AM05 gives AgAuCu2Cs4 (No. 25) (remark: doubtful: it relaxed to a cell whose proportions differ from the given one's by over 8%) a mixing enthalpy with respect to Pmm2 Cs4Au3Ag and Pmm2 Cs4Cu3Ag of -9.502 meV atom⁻¹.